DFT results

DFT-PBE predicts that orthorhombic tantalum(V) oxide (Ta2O5) [Cmmm] has a relative total energy (Pmmn phase taken as zero) of 0.13 meV/atom.
DFT-PBE predicts that Hg2STe [P4/mmm] (remark: doubtful: it includes the strain energy of another functional's geometry) has a relative total energy (Pmmn phase taken as zero) of 40.46 meV/atom.
DFT-r2SCAN predicts that tetragonal ordered Hf0.5Zr0.5O2 [I41/a] (remark: doubtful: it includes the strain energy of another functional's geometry) has a relative total energy (Pmmn phase taken as zero) of 2.49 meV/atom.
MACE-MPA-0 (machine-learned potential) gives tetragonal FeNi3 [I4/mmm] a relative total energy (Pmmn phase taken as zero) of -1.33 meV/atom.
r2SCAN+D3(BJ)-ATM gives V2O5 [C2/m] a relative total energy (Pmmn phase taken as zero) of 165.4 meV/atom.